{"formula": "CuPt-ordered In0.5Ga0.5P", "case": "(01-15) facet", "xc": "r²SCAN+rVV10", "remark": "may be polar", "surface energy σ [J/m2]": 1.14}